DFT results

At the r²SCAN level, trigonal Au₃Cd₂ (P3̄m1) shows a density of electronic states g(E) within roughly 0.2 eV on either side of the Fermi level of 0.290 states/eV per atom.
At the r²SCAN level, hexagonal CdGeBi₄P₂ (P6̄m2) (at a pressure of 3 GPa) (remark: doubtful) shows a density of electronic states g(E) within roughly 0.2 eV on either side of the Fermi level of 0.379 states/eV per atom.
According to LDA, Sn3Si5 (R3m) (remark: doubtful) has a density of electronic states g(E) within roughly 0.2 eV on either side of the Fermi level of 0.029 states/eV per atom.
At the AM05 level, trigonal Ga₂NSb (P3m1) shows a density of electronic states g(E) within roughly 0.2 eV on either side of the Fermi level of 0.343 states/eV per atom and an average Fermi velocity of 5.503 10⁵ m/s.
At the PBE level, tetragonal TiMo₅ (P4/mmm) (uniaxial strain ε = -1% along [100]) (remark: doubtful: the k-mesh, or the interpolation on it, may be too coarse) shows a density of electronic states g(E) within roughly 0.2 eV on either side of the Fermi level of 0.550 states/eV per atom.
According to LAK, orthorhombic WTa₃Si₄ (Pmm2) has a density of electronic states g(E) within roughly 0.2 eV on either side of the Fermi level of 0.409 states/eV per atom.
At the PBEsol level, orthorhombic TiMoH (Amm2) ((001) in-plane biaxial strain of -2.4%, no out-of-plane cell relaxation) shows a density of electronic states g(E) within roughly 0.2 eV on either side of the Fermi level of 0.630 states/eV per atom, an average Fermi velocity of 4.356 10⁵ m/s, a strain energy of 20.27 meV atom⁻¹ and an average in-plane stress (tensile positive) of -12.38 GPa.
According to SCAN, hexagonal dipalladium silicide (P6₃/mmc) (at a pressure of 6 GPa) has a density of electronic states g(E) within roughly 0.2 eV on either side of the Fermi level of 0.422 states/eV per atom.
According to r²SCAN, MoPt2-type VPt₂ (Immm) (+2.4% equibiaxial strain in (100)) has a density of electronic states g(E) within roughly 0.2 eV on either side of the Fermi level of 0.649 states/eV per atom, an average Fermi velocity of 5.063 10⁵ m/s, a strain energy of 26.27 meV atom⁻¹ and an average in-plane stress (tensile positive) of 11.89 GPa.
At the revTPSS level, Mn2CuZn (P4/mmm) (remark: not the ground state) shows a density of electronic states g(E) within roughly 0.2 eV on either side of the Fermi level of 0.798 states/eV per atom, an average Fermi velocity of 3.491 10⁵ m/s, a spin polarisation in the vicinity of the Fermi level of -50.55 % and a largest local magnetic moment (spin contribution) of 3.510 μ_B.
At the RPBE level, rhombohedral Fe₂Co₄PbSi (R3̄m) (+1% equibiaxial strain in (0001)) shows a density of electronic states g(E) within roughly 0.2 eV on either side of the Fermi level of 0.648 states/eV per atom, a spin polarisation in the vicinity of the Fermi level of -31.23 % and a largest local magnetic moment (spin contribution) of 2.769 μ_B.
According to AM05, tetragonal NbMo₂ (I4/mmm) has a density of electronic states g(E) within roughly 0.2 eV on either side of the Fermi level of 0.478 states/eV per atom and an average Fermi velocity of 7.662 10⁵ m/s.
At the PBE level, cubic barium lead oxide (remark: doubtful) shows a density of electronic states g(E) within roughly 0.2 eV on either side of the Fermi level of 0.147 states/eV per atom.
According to r²SCAN, rhombohedral TiNbCN (R3m) has a density of electronic states g(E) within roughly 0.2 eV on either side of the Fermi level of 0.337 states/eV per atom and an average Fermi velocity of 6.391 10⁵ m/s.
According to revPBE, rhombohedral Hf₂VWMn₄ (R3̄m) has a density of electronic states g(E) within roughly 0.2 eV on either side of the Fermi level of 0.554 states/eV per atom, a spin polarisation in the vicinity of the Fermi level of -35.33 % and a largest local magnetic moment (spin contribution) of 0.311 μ_B.
At the WC level, L12 TiPt₃ (remark: doubtful) shows a density of electronic states g(E) within roughly 0.2 eV on either side of the Fermi level of 0.370 states/eV per atom.
At the PBE level, monoclinic Zr₂CoCu (Pm) (under uniaxial strain of +1.5% in the [001] direction, other dimensions fixed) shows a density of electronic states g(E) within roughly 0.2 eV on either side of the Fermi level of 0.890 states/eV per atom and an average Fermi velocity of 2.270 10⁵ m/s.
According to PBEsol, fluorite-type platinum dialuminide has a density of electronic states g(E) within roughly 0.2 eV on either side of the Fermi level of 0.391 states/eV per atom and an average Fermi velocity of 9.925 10⁵ m/s.
According to PBEsol, cubic MgAu₄Sn (F4̄3m) has a density of electronic states g(E) within roughly 0.2 eV on either side of the Fermi level of 0.349 states/eV per atom.
At the PBEsol level, hexagonal Lu₃NiGa₅ (P6̄2m) (uniaxial strain ε = +1% along [0001]) shows a density of electronic states g(E) within roughly 0.2 eV on either side of the Fermi level of 0.270 states/eV per atom.
At the LAK level, tetragonal Sb₂S₂Te (I4/mmm) (with the lattice vectors of In₂S₂Te) (remark: doubtful) shows a density of electronic states g(E) within roughly 0.2 eV on either side of the Fermi level of 0.151 states/eV per atom.
According to PBEsol, orthorhombic CdSn₄SSe₄ (Imm2) has a density of electronic states g(E) within roughly 0.2 eV on either side of the Fermi level of 0.025 states/eV per atom.
At the PBE level, orthorhombic NbRuO₄ (Cmmm) (+0.5% equibiaxial strain in (010)) shows a density of electronic states g(E) within roughly 0.2 eV on either side of the Fermi level of 0.669 states/eV per atom.
According to r2SCAN+rVV10, Ni3Ga2Sn2 (Cm) (+2% uniaxial strain along [100]) has a density of electronic states g(E) within roughly 0.2 eV on either side of the Fermi level of 0.451 states/eV per atom.
According to r²SCAN, orthorhombic TiTa₂NbC₄ (Cmmm) (+6.75% shear, axes [100] and [001]) has a density of electronic states g(E) within roughly 0.2 eV on either side of the Fermi level of 0.322 states/eV per atom, a strain energy of 42.22 meV atom⁻¹ and a shearing stress (τ) of 18.58 GPa.
According to vdW-DF2, orthorhombic RbTiOSe (Pmm2) has a density of electronic states g(E) within roughly 0.2 eV on either side of the Fermi level of 0.403 states/eV per atom, an average Fermi velocity of 1.623 10⁵ m/s, a spin polarisation in the vicinity of the Fermi level of 91.89 % and a largest local magnetic moment (spin contribution) of 0.929 μ_B.
According to RPBE, tetragonal AgSn₂ (I4/mmm) has a density of electronic states g(E) within roughly 0.2 eV on either side of the Fermi level of 0.402 states/eV per atom and an average Fermi velocity of 9.743 10⁵ m/s.
At the PW91 level, tetragonal PbBe₂Ge₂ (P4/nmm) (uniaxial strain ε = +4.5% along [100]) (remark: doubtful: the k-mesh, or the interpolation on it, may be too coarse) shows a density of electronic states g(E) within roughly 0.2 eV on either side of the Fermi level of 0.217 states/eV per atom.
At the LDA level, hexagonal MoReS₄ (P6̄m2) shows a density of electronic states g(E) within roughly 0.2 eV on either side of the Fermi level of 0.603 states/eV per atom.
At the vdW-DF-cx level, orthorhombic ordered Hf₀.₄Zr₀.₂Ti₀.₄N (Imm2) (+3% equibiaxial strain in (001)) shows a density of electronic states g(E) within roughly 0.2 eV on either side of the Fermi level of 0.385 states/eV per atom, a strain energy of 30.42 meV atom⁻¹ and an average in-plane stress (tensile positive) of 14.25 GPa.
At the LAK level, orthorhombic ordered W₀.₅Mo₀.₅ (Cmmm) shows a density of electronic states g(E) within roughly 0.2 eV on either side of the Fermi level of 0.440 states/eV per atom and an average Fermi velocity of 8.296 10⁵ m/s.
According to vdW-DF-cx, PdNiGe2 (P21/m) (+3% biaxial strain in the (010) plane, other dimensions held) has a density of electronic states g(E) within roughly 0.2 eV on either side of the Fermi level of 0.377 states/eV per atom.